Calculations on NaAgGeS3 (space group P2_1, monoclinic) with DFT (PBEsol) (remark: doubtful: it includes the strain energy of another functional's geometry) yield an energy of formation of -0.52 eV/atom.
Calculations on Li2MgSn (space group Fm-3m, cubic) with MS2 yield an energy of formation of -0.35 eV/atom.
With PBE+U, we obtain for KBiV2O6 (space group P4mm, tetragonal) an energy of formation of -2.25 eV/atom.
With DFT (PBEsol), we obtain for HfNbCl6 (space group Fm-3m, cubic) an energy of formation of -1.36 eV/atom.
With DFT (PBEsol), we obtain for WNbS4 (space group P-6m2, hexagonal) (remark: doubtful: it includes the strain energy of another functional's geometry) an energy of formation of -1.01 eV/atom.
Calculations on SnGe (space group P63mc) with r2SCAN meta-GGA yield an energy of formation of 0.05 eV/atom.
Experiment gives SiC (cubic, beta, F-43m) a formation enthalpy of -65.3 kJ/mol (298.15 K). Calculations on SiC (space group P-6m2) (started as P-6m2) with LAK (remark: doubtful: it includes the strain energy of another functional's geometry) yield an energy of formation of 0.18 eV/atom.
Calculations on ordered LiTa0.5Nb0.5O3 (space group R-3, rhombohedral) with MACE-MPA-0 (machine-learned potential) yield an energy of formation of -2.74 eV/atom.
Calculations on InScO3 (space group P3m1, trigonal) with DFT (PBE) (remark: doubtful: it includes the strain energy of another functional's geometry) yield an energy of formation of -2.33 eV/atom.
Calculations on B2NAs (space group P-6m2) with MS2 (remark: doubtful: it includes the strain energy of another functional's geometry) yield an energy of formation of 0.73 eV/atom.
Calculations on LuYIn2O6 (space group Imm2, orthorhombic) with MACE-MPA-0 (machine-learned potential) yield an energy of formation of -2.62 eV/atom.
With PET-MAD-S 1.6 (machine-learned potential), we obtain for Mo2CuAl5 (space group P4/mmm, tetragonal) an energy of formation of -0.28 eV/atom.